Calculated properties

Crystal	Functional	Density [g/cm³]	Energy above competing phases [meV/atom]	Cohesive energy [eV/atom]	States at Fermi level [per eV per atom]
α-Pd<sub>3</sub>Nb	PBE	10.97	-111	4.97	0.50